Simulation summary

Mg1 Se2 Zn1 (112̄0) (R3m, #160), 4.1 Å film / PBE+D3 / ionization energy 6.04 eV
K1 Sb1 Se2 (001) (P2/c, #13), 6.3 Å film / DFT (PBE) / ionization energy 4.89 eV
Sb4 Se1 Te5 (C2/m, #12), two-dimensional (2D) nanosheet, 2 layers / DFT-LDA / ionization energy 5.06 eV
In2 S2 Se1 (100) (C2, #5), 19.8 Å film / rVV10 / ionization energy 6.04 eV
Cd2 S3 Zn1 (100) (C2, #5), 12.0 Å film / DFT (PBEsol) / ionization energy 6.02 eV
Cl2 Li5 N1 (112̄0) (R3̄m, #166), 7.2 Å film / r2SCAN meta-GGA / ionization energy 3.57 eV
w-AlN (101̄0), 13.6 Å film / HSEsol / ionization energy 6.56 eV; vs measured: AlN (P63mc): ionisation energy 9.5 eV (air-exposed epitaxial film, unchanged after sputter and anneal, synchrotron ARUPS)
As2 In3 P1 (010) (Imm2, #44), 12.8 Å film / PW91 / ionization energy 4.85 eV
H1 Si4, two-dimensional (2D) nanosheet, with Br for the outermost H / SCAN / ionization energy 5.66 eV
B1 Ga1 O2 S1 (010) (Ima2, #46), 13.5 Å film / DFT (PBEsol) / ionization energy 6.26 eV
S1 Se1 Si1 (P3m1, #156), two-dimensional (2D) nanosheet, 1 layer / PBEsol+D3(BJ) (remark: doubtful) / ionization energy 6.01 eV
Br2 I2 Pb1 Sn1, two-dimensional (2D) nanosheet / DFT (PBE) / ionization energy 6.25 eV